Calculated properties

Compound & System & Method & Proportion of Mg 3s character in the extra electron's orbital in the optimised anion structure [%] & Proportion of N 2p character in the extra electron's orbital in the optimised anion structure [%] & Proportion of N 2s character in the extra electron's orbital in the optimised anion structure [%] & Contribution from outside the free atoms' occupied shells to the extra electron's orbital in the optimised anion [%] & Root-mean-square (RMS) radius of the orbital occupied by the extra electron in the geometry-optimized anion [Å] \\
\hline
gaseous Mg(NEtMe)2 & name: bis(ethylmethylamido)magnesium & ωB97M-V//ωB97X-D3(BJ) & 54 & 6 & 5 & 32 & 2.5 \\